Computed values

## Al3InP4S12Se4 (space group P1)
LAK results
median energy of optical transitions: 6.667 eV

## TeO<sub>2</sub> (space group P4<sub>2</sub>/mbc)
Hartree-Fock results
median energy of optical transitions: 15.89 eV

## Ag<sub>6</sub>Si<sub>2</sub>O<sub>7</sub> (space group P2/c), uniaxial [010] strain of +3%
GGA-PBEsol results
median energy of optical transitions: 4.585 eV
total energy per atom referenced to zero strain: 2.122 meV per atom
uniaxial stress (+ tensile, − compressive): 1.904 GPa

## GeF4 (space group I-43m), at 2 GPa
rev-vdW-DF2 results
median energy of optical transitions: 12.70 eV